Calculated properties

When the (102) surface plane of Cu3AsSe4 (I-42m, no. 121) (Cu3AsSe4-terminated, with Cu3AsSe4 beneath) is calculated with r2SCAN, the shift of the outer As atoms toward the vacuum, relative to the slab midplane is 0.11 Å.